First-principles data

[r2SCAN] CrTa2O7 (space group I-4m2), (001) surface: work function Φ = 8.2 eV
[PBEsol] YFeCuGe2 (space group P21/m), (10-1) surface: work function Φ = 3.4 eV
[PBEsol] B20 CoSi (space group P213), (201) surface, no spin: work function Φ = 4.9 eV [experiment: CoSi (P213): work function = 4.87 eV (polycrystal)]
[r2SCAN] Ni5SiB2 (space group I4/mcm), (112) surface, no spin: work function Φ = 4.7 eV
[r2SCAN] Er3Ni4Ge4 (space group Immm, No. 71), (011) slab, no spin: work function Φ = 3.6 eV
[r2SCAN] YCo4Si2 (space group P42/mnm), (100) surface: work function Φ = 2.9 eV
[r2SCAN] YMnC (space group P4_2/nnm, No. 134), (102) slab: work function Φ = 3.0 eV
[r2SCAN] PtIn3 (space group Immm), (011) surface: work function Φ = 3.9 eV
[r2SCAN] RuO2 (space group P4_2/mnm, No. 136), (101) slab: work function Φ = 5.3 eV [experiment: RuO2 (P42/mnm): work function = 4.95 eV (uniformly oxidised above 600 C)]
[PBEsol] ZrN (space group P6_3/mmc, No. 194), (10-11) slab: work function Φ = 3.7 eV [experiment: ZrN (Fm-3m): work function = 3.9 eV]
[r2SCAN] BaIn2Sn2Sb2 (space group R-3m, No. 166), (01-15) slab: work function Φ = 4.0 eV
[r2SCAN] Ba2LaNb5O15 (space group P4/mbm, No. 127), (101) slab: work function Φ = 2.6 eV
[r2SCAN+rVV10] AgAsSe (space group Pnma, No. 62), (100) slab: work function Φ = 4.7 eV
[r2SCAN] GeTcO4 (space group I4_1md, No. 109), (100) slab: work function Φ = 6.2 eV
[r2SCAN] Cr2GaN (space group P63/mmc), (10-10) surface: work function Φ = 4.2 eV
[r2SCAN] Mn5Fe5Si6 (space group Amm2, No. 38), (010) slab: work function Φ = 4.9 eV
[r2SCAN] MnFe (space group Pmmn, No. 59), (012) slab: work function Φ = 4.0 eV
[r2SCAN+D4] Ti2V (space group P-3m1, No. 164), (01-12) slab: work function Φ = 3.7 eV
[r2SCAN] FeSi (space group C2/m, No. 12), (401) slab: work function Φ = 4.2 eV
[r2SCAN+rVV10] Cr2Mn (space group P-3m1, No. 164), (01-12) slab: work function Φ = 4.3 eV
[r2SCAN] TaMn2Fe6 (space group R-3, No. 148), (10-10) slab: work function Φ = 4.6 eV
[r2SCAN] Fe3RhAl4 (space group I4/mmm, No. 139), (112) slab: work function Φ = 4.5 eV
[r2SCAN] Ni5Si (space group Cmmm, No. 65), (151) slab: work function Φ = 4.8 eV
[r2SCAN] FeGe2 (space group I4/mcm), (312) surface: work function Φ = 4.4 eV